First-principles data

Ti3MoC4 (space group R-3m)
functional: GGA-PBEsol
E_f: -0.7 eV per atom

Fe3RuGa12 (space group Amm2)
functional: r²SCAN
E_f: -0.2 eV per atom